Calculated properties

Q: What does r2SCANh give for monoclinic lithium indium tungstate (P2/c, no. 13) (without spin polarization)?
A: The formation energy from the elements is -2.26 eV atom⁻¹.

Q: What does r²SCAN give for orthorhombic uranium monosilicide (Imma, no. 74)?
A: The largest local moment is 1.05 Bohr magnetons, the volume magnetization μ0M is 0.00 T, the magnitude of the spin polarisation of the Fermi-level density of states is 0.0 % and the FM stabilisation energy against the most favourable competing order is -19 meV per magnetic atom.

Task: estimate the HSE result for CsNdS2 (P63/mmc) (remark: 4f levels left out).
Answer: calculated minimum direct band gap 3.41 eV

Q: What does r²SCAN give for NaGeVO5 (C2/c)?
A: The average volume per atom is 11.5 Å³ per atom.

Q: What does r2SCAN+U give for La2CeTe2Br5 (I4/mmm) (remark: the magnetic order is undecided)?
A: The largest local moment is 1.02 Bohr magnetons, the volume magnetization μ0M is 0.04 T and the FM stabilisation energy against the most favourable competing order is 0.0 meV per magnetic atom.

Task: estimate the HSE result for KNa2AuO2 (Pnnm).
Answer: calculated minimum direct band gap 3.71 eV

Q: What does HSE give for TlCuTiSe3 (Cmcm)?
A: The net spin moment is 0.00 μ_B/atom.

Task: estimate the HSE result for Tl2Fe2O3(OH)4·H2O (P1).
Answer: Heyd–Scuseria–Ernzerhof (HSE06) energy gap Eg 1.78 eV